Calculated properties

Formula, Symmetry, Case, Theory, Result, experiment
MgAuAl(110) surface, "P4/nmm, #129", -, r2SCAN, work function 4.17 eV, -
Sr3WO6, "C2/c, #15", -, Boltzmann equation in r2SCAN+U, "mean phonon Γ/ω (r2SCAN+U, 300 K) 8.3 %", -
zinc-blende MgSe, "F-43m, #216", -, r2SCAN+rVV10, theoretical density 3.29 g/cm^3; E_hull (compound itself excluded from the hull) 24 meV per atom; cohesive energy E_c 3.71 eV per atom, "MgSe (phase not stated): cohesive energy 662 kJ/mol (heats of formation); MgSe (rock salt, Fm-3m): density 4.21 g/cm³"
Cu3CrS3, R-3, -, r2SCAN+rVV10, atomic volume 15.2 Å³ per atom, -
Sc8O5N, "P4/mmm, #123", spin-orbit: if heavy, r2SCAN with the coupling to phonons, "r2SCAN electronic specific heat coefficient γ, including any spin-orbit correction 32.24 mJ/(mol K²)", -
Mg2CrNb2O8, "P-1, #2", -, r2SCAN+U, theoretical E_g 0.99 eV, -
KYMg6Se4S4, "P-3m1, #164", temperature: 300, "Boltzmann equation in PET-MAD, on a structure that the potential relaxed and DFT didn't", "mean LTC at room temperature (phonon Boltzmann equation, machine-learned force field) 8.00 W/m-K; phonon thermal conductivity in the direction of highest conductivity at room temperature from Boltzmann transport calculations with an ML potential 10.87 W/m-K; lowest principal lattice thermal conductivity (LTC) at room temperature from a phonon BTE calculation with a machine learning potential (MLP) 2.26 W/m-K; anisotropy factor κ_lat(max)/κ_lat(min) at room temperature from the BTE with MLIP force constants 4.81; isotopically pure mean κ_L at room temperature (MLIP, BTE) 8.45 W/m-K; average fractional linewidth Γ/ω at room temperature from the phonon BTE with an ML potential 0.90 %", -
PdHfO4, Imma, -, r2SCAN, magnetic moment per atom 0.00 μB/atom, -